HSE06-D3(BJ)//r2SCAN+rVV10 with a CCSD(T) cluster correction run on Si(110), with one H on each top Si atom, etch step (*Si)(*SiH)2Si(CH3) + HCl(g) → (*Si)(*SiH)SiCl(CH3) + *SiH2 (HCl breaking the Si-Si chain bond), 1.25 nm² cell (remark: r2SCAN+rVV10 missed its lab check on barriers) finished: Ea (from the adsorbed state) = 2.04 eV, transition-state energy relative to the separated reactants = 1.89 eV, back-reaction barrier = 0.45 eV, overall energy barrier (largest rise from any state to a later one) = 2.04 eV
RPBE on r2SCAN geometries run on W2C (ditungsten carbide) [P-31m], Rh at the C position (Rh(C)), lowest-energy inequivalent site, rich limits bounded by the elemental phases or spontaneous vacancy formation, competing compounds not considered (remark: not checked against measurements) finished: heat of solution of bulk rhodium at the W-rich limit = 4.07 eV, heat of solution of bulk rhodium at the C-rich limit = 4.18 eV
r2SCAN run on S-for-Mo substitution at the commensurate tetragonal MoSi2(110)/β-Si3N4(0001) interface, area per solute 0.53 nm², supercell with 3:1 surface cells, rotation angle 29.9°, in-plane strains in Si3N4 of 3.1% and 2.8% (remark: this method missed its lab check; an idealized interface, with no sites tried inside the Si3N4; the fracture surfaces are metastable; includes a transfer of charge that parted faces wouldn't have) finished: change in ideal work of separation per segregant atom, Rice-Wang thermodynamic model, segregant on the Si3N4 fracture surface (negative if embrittling) = 0.53 eV, shift in the work of separation per unit interface area due to segregation, for cleavage leaving the solute on Si3N4 = 0.16 J/m²
harmonic transition-state theory on rev-vdW-DF2 run on H transfer to the surface (SiH2I2* → SiHI2* + H*) on the Si-terminated CoSi2(111) slab with a preadsorbed Cl layer of 9.0 atoms nm⁻², lateral cell area: 1.12 nm² (remark: this method missed its lab check on clean surfaces' barriers; the surface itself rearranges; the layer rearranges into a higher form than its reference, and a lower one may exist; may include a further rebuilding of the surface) finished: log10(k1/s⁻¹), forward step, T = 200 °C = -8.7, log10(k1/s⁻¹), forward step, T = 300 °C = -4.9, log10(k1/s⁻¹), forward step, T = 400 °C = -2.2, log10 of the reverse rate constant in s⁻¹ at 300 °C, per site at unit coverages = 5.7, log10(sr) at 300 °C, with sr the reactive sticking coefficient without blocking by the layer = -18.8
ωB97M-V/C-PCM//B3LYP-D4 run on the aqueous cleavage of the Sn-O bond of Sn(CH3)2(OH)-OSn(OH)2CH3 (a cluster model of a tin-oxo resist) by F⁻, 3 further explicit waters, etchant at 1 mol/L, a path on which the metal first binds the new group (remark: this method missed its lab check; the change with temperature is unreliable; rough, as its top isn't a saddle; the metal has fewer neighbors than in many solids, so may react far more easily than its film; the metal may hold too few waters; ωB97M-V's barriers on metals are below measured ones; forms with a further bridge, which can be much lower, were left out) finished: common logarithm of the transition-state theory (TST) rate per bond per second in 1 molar etchant at 80 °C = 7.7
r2SCAN run on cubic scandia [Ia-3], complex formed by Zr at the Sc position and F at the O position (Zr(Sc)–F(O)), charge 0, on the Sc site with 6 O at 2.08 to 2.16 Å, atom: F with 3 Sc at 2.14 to 2.27 Å, 1 Zr at 2.64 Å and 4 O at 2.66 to 2.76 Å, part of the defect finished: QTAIM atomic charge of F in the ground state = -0.84 e
PBEsol ΔSCF on r2SCAN+rVV10 geometries run on α-cristobalite SiO2(101) surface with 4.9 single silanol groups per nm², Cu atom (in C5HCuF6O2; bonded to 2 O, and to O of the surface) of the adsorbed product of the step O-H* + Cu(hfac)2 → O-Cu(hfac)* + Hhfac, 0.61 nm⁻² coverage (remark: not checked against measurements; the product may have lower forms; less sure, as electrons probably drifted into a level that the hole pulls down; about the mean of a spin-split line; functionals disagree widely; less sure for a transition metal in a compound) finished: core-level Cu 2p3/2 binding-energy shift (relative to Cu bonded to 2 O and 2 C in gaseous Cu(hfac)(vtms)) = -0.32 eV
PBEsol ΔSCF on r2SCAN+rVV10 geometries run on hydroxylated anatase TiO2(001), with 4.7 terminal OH per nm², Cl atom (in Cl3Zr; bonded to Zr; accepting an H bond from O; one of 3 alike) of the adsorbed product of the step O-H* + ZrCl4 → O-ZrCl3* + HCl, coverage 0.78 per nm² (remark: its lab check passed, but had no case like this; the real surface's full reconstruction is left out; the product may have lower forms) finished: Cl 2p3/2 core-level binding energy (CLBE, from the surface's pre-adsorption vacuum level, aligned to one measured peak) = 204.15 eV
r2SCAN+rVV10 run on MeOH adsorbed on chlorinated α-Al2O3(0001), with 5.1 terminal Cl and 5.1 bridging OH per nm², adsorbed as the whole molecule, 0.73 per square nanometre finished: sum of the net atomic Bader charges over the adsorbate = 0.01 e, change in vacuum level on adsorption = -0.71 eV
PBEsol on r2SCAN geometries run on NiAl (nickel monoaluminide) [Pm-3m], Nb at the Ni position (Nb(Ni)), chemical potentials bounded by the elemental phases or spontaneous vacancy formation, competing compounds not considered (remark: not checked against measurements) finished: heat of solution of bulk niobium at the Ni-rich limit = 2.66 eV, heat of solution of bulk niobium at the Al-rich limit = 1.54 eV
r2SCAN+rVV10 on rescaled rev-vdW-DF2 geometries run on in-diffusion of H at Si/Ti-terminated C54-TiSi2(131), axes a < b < c, 1.4 H atoms/nm², from its most stable site up to 2.15 Å deep to that 2.15 to 4.3 Å deep (remark: not checked against measurements) finished: Ea (overall, without ZPE) = 0.41 eV
LAK on r2SCAN geometries run on α-Ga2O3 (R-3c) with Zr at 3.12% of the Ga positions and a dopant density of 1.3 × 10²¹ /cm³, periodic dopants in the neutral charge state, lattice vectors of the r2SCAN-relaxed undoped host, spin-orbit effects omitted (remark: not checked against measurements) finished: EF − EC (undoped host with the same number of electrons in jellium) = 1.261 eV